Calculated properties

strained cells' stresses (r²SCAN+rVV10) run on Ga2Te5 (space group Cmc21, orthorhombic) finished: longitudinal modulus, as AMSET was given it = 37 GPa
strained cells' stresses (r²SCAN) run on GeSb2Te (space group R3m), temperature: 600, bands: hse06, carriers: electrons, doping: 19 finished: longitudinal modulus, as AMSET was given it = 38 GPa
strained cells' stresses (r²SCAN+rVV10) run on BaSe2 (space group C2221, orthorhombic), temperature: 600, bands: hse06, carriers: electrons, doping: 19 finished: longitudinal modulus, as AMSET was given it = 52 GPa
strained cells' stresses (r²SCAN) run on Te8S (space group C2), temperature: 600, bands: hse06, carriers: holes, doping: 19 finished: longitudinal modulus, as AMSET was given it = 27 GPa
strained cells' stresses (r²SCAN+rVV10) run on LaCo4Sn3Sb9 (space group R3, rhombohedral), temperature: 600, bands: hse06, carriers: electrons, doping: 19 finished: longitudinal modulus, as AMSET was given it = 186 GPa
strained cells' stresses (r²SCAN) run on Ba2GeAs2P2 (space group I212121, orthorhombic), temperature: 600, bands: hse06, carriers: electrons, doping: 19 finished: longitudinal modulus, as AMSET was given it = 78 GPa
strained cells' stresses (r²SCAN) run on NbFeSb (space group F-43m, cubic), temperature: 300, bands: hse06, carriers: electrons, doping: 19 finished: longitudinal modulus, as AMSET was given it = 298 GPa
strained cells' stresses (r²SCAN+rVV10) run on K2AuBi (space group Cmcm), temperature: 600, bands: hse06, carriers: electrons, doping: 19 finished: longitudinal modulus, as AMSET was given it = 29 GPa
strained cells' stresses (r²SCAN+rVV10) run on Ag2SiTe3 (space group Cmc21, orthorhombic), temperature: 600, bands: hse06, carriers: holes, doping: 19 finished: longitudinal modulus, as AMSET was given it = 67 GPa
strained cells' stresses (r²SCAN+rVV10) run on Cu3TaTe4 (space group P-43m), temperature: 300, bands: hse06, carriers: electrons, doping: 19 finished: longitudinal modulus, as AMSET was given it = 71 GPa
strained cells' stresses (r²SCAN+rVV10) run on Tl2InGaTe4 (space group P42/mcm, tetragonal) finished: longitudinal modulus, as AMSET was given it = 50 GPa
strained cells' stresses (r²SCAN+rVV10) run on In4Al4SnSiTe8 (space group P-4, tetragonal), temperature: 600, bands: hse06, carriers: electrons, doping: 19 finished: longitudinal modulus, as AMSET was given it = 58 GPa
strained cells' stresses (r²SCAN+rVV10) run on BaCdZnSb2 (space group Pnma, orthorhombic), temperature: 600, bands: hse06, carriers: electrons, doping: 19 finished: longitudinal modulus, as AMSET was given it = 68 GPa
strained cells' stresses (r²SCAN) run on Li3Zr3TiNi4In3Pb (space group Cm, monoclinic), temperature: 300, bands: hse06, carriers: electrons, doping: 19 finished: longitudinal modulus, as AMSET was given it = 208 GPa
strained cells' stresses (r²SCAN+rVV10) run on AgMgAuSiTe4 (space group I-4, tetragonal), temperature: 600, bands: hse06, carriers: electrons, doping: 19 finished: longitudinal modulus, as AMSET was given it = 69 GPa
strained cells' stresses (r²SCAN) run on Zr10Co5Ir4CuSn2Bi8 (space group P-4, tetragonal), temperature: 900, bands: hse06, carriers: electrons, doping: 19 finished: longitudinal modulus, as AMSET was given it = 219 GPa
strained cells' stresses (r²SCAN) run on SnGeTe2 (space group R3m, rhombohedral), temperature: 600, bands: hse06, carriers: holes, doping: 19 finished: longitudinal modulus, as AMSET was given it = 57 GPa
strained cells' stresses (r²SCAN) run on AcP (space group Fm-3m), temperature: 600, bands: hse06, carriers: electrons, doping: 19 finished: longitudinal modulus, as AMSET was given it = 129 GPa
strained cells' stresses (r²SCAN) run on Sr6GeN2Se (space group Pmn21, orthorhombic), temperature: 600, bands: hse06, carriers: holes, doping: 19 finished: longitudinal modulus, as AMSET was given it = 90 GPa
strained cells' stresses (r²SCAN+rVV10) run on Hg4As3P5 (space group P1, triclinic) finished: longitudinal modulus, as AMSET was given it = 57 GPa
strained cells' stresses (r²SCAN+rVV10) run on chalcopyrite InGaP2 (space group I-42d), temperature: 300, bands: hse06, carriers: holes, doping: 19 finished: longitudinal modulus, as AMSET was given it = 138 GPa
strained cells' stresses (r²SCAN) run on Lu2Mo4O15 (space group P21/c, monoclinic) finished: longitudinal modulus, as AMSET was given it = 93 GPa
strained cells' stresses (r²SCAN) run on AgGaTeS (space group Pna21, orthorhombic), temperature: 900, bands: hse06, carriers: electrons, doping: 19 finished: longitudinal modulus, as AMSET was given it = 79 GPa